Simulation summary

Cd2Sn2S3Te (Pmmm)
functional: WC
average volume per atom: 23.8 Å3/atom

ScLaBiFeO$_6$ (R3), (0001) biaxial strain, ε = +2.4%
functional: DFT (PBEsol)
total magnetic moment per atom: 0.50 μB/atom

cubic BaCl$_2$ (Fm-3m)
functional: GW (G0W0@PBE)
computed minimum direct band gap: 7.825 eV

wurtzite CdSe
functional: PBE+D3(BJ)
remark: doubtful
⟨ε$_∞$⟩: 8.070
polarization-averaged long-wavelength refractive index: 2.841
lab value: electronic permittivity = 6.35 (wurtzite), refractive index = 2.42 (wavelength above 8 um)